Computed values

1. baddeleyite-type HfO₂, nearest-neighbor Ca_Hf–Nb_Hf pair, charge -2, spin 1/2, about C1 symmetry, nucleus: O with 3 Hf at 2.08 to 2.28 Å and 1 Nb at 2.27 Å, 2.27 Å from the atom with the most spin: r2SCAN on HSE06 geometries (remark: the sign means little, as η is near 1) ¹⁷O quadrupole coupling constant -1.00 MHz
2. monoclinic ZrO₂, nearest-neighbor Al_Zr–Ta_Zr pair, charge +1, spin 1/2, about C1 symmetry, nucleus: O with 1 Al at 1.85 Å and 2 Zr at 2.05 to 2.17 Å, 2.67 Å from the atom with the most spin: r2SCAN on HSE06 geometries (remark: a lower, rearranged state exists) ¹⁷O quadrupole coupling constant -0.89 MHz, net unpaired spin inside the atomic Voronoi polyhedron 0.058 electrons
3. ordered Hf₀.₅Zr₀.₅O₂ (Pc, monoclinic), nearest-neighbor Sc_Hf–V_O pair, polar orthorhombic phase, Hf and Zr in alternate (001) planes, charge +2, spin 1/2, on the O site with 2 Hf and 1 Zr at a mean 2.11 Å, about C1 symmetry, nucleus: O with 2 Zr at 2.02 to 2.30 Å and 1 Hf at 2.11 Å, 2.54 Å from the atom with the most spin: DD-PBE0 on HSE06 geometries (remark: the sign means little, as η is near 1) ¹⁷O quadrupole coupling constant 2.13 MHz
4. sapphire (Al₂O₃), nearest-neighbor Hf_Al–Si_Al pair, charge +1, spin 1/2, about C3 symmetry, nucleus: O with 1 Si at 1.68 Å and 3 Al at 1.91 to 2.10 Å, 1.68 Å from the atom with the most spin, mean of 3 alike: r2SCAN on HSE06 geometries (remark: this charge is never the stable one) ¹⁷O quadrupole coupling constant -3.37 MHz, net unpaired spin inside the atomic Voronoi polyhedron 0.023 electrons